Simulation summary

one Br atom on suspended graphene with a hexavacancy whose 6 rim carbons are each passivated by one H, at its landing site
functional: r2SCAN+rVV10
remark: within the noise
frozen-sheet ν̃_harm of the highest guest mode: 78 cm^-1
guest harmonic frequency ω (mode 2 in descending order, sheet held rigid): 66 cm^-1
3rd highest harmonic wavenumber of the guest with the sheet frozen: 60 cm^-1

single F atom on free-standing graphene with a divacancy whose 4 edge carbons are substituted by O, at its landing site
functional: r2SCAN+rVV10
frozen-sheet ν̃_harm of the highest guest mode: 538 cm^-1
guest harmonic frequency ω (mode 2 in descending order, sheet held rigid): 275 cm^-1
3rd highest harmonic wavenumber of the guest with the sheet frozen: 259 cm^-1

one silicon atom on suspended defect-free graphene, at its landing site
functional: r2SCAN+rVV10
remark: within the noise
3rd highest harmonic wavenumber of the guest with the sheet frozen: 90 cm^-1